| Crystal | Case | Theory | Remark | q (stable for all E<sub>F</sub> in the 1L-MoS<sub>2</sub> gap) [e] |
|---|---|---|---|---|
| extra hydrogen atom in an interstitial position near the boundary between HfO<sub>2</sub> (amorphous) and MoS<sub>2</sub> (monolayer) | 0.3 Å into the monolayer MoS2 from interface 1, bonded to 1 O at charge +1, bonded to 1 Hf at charge -1 | HISS | one site in one model; shallow levels aren't counted | 1 |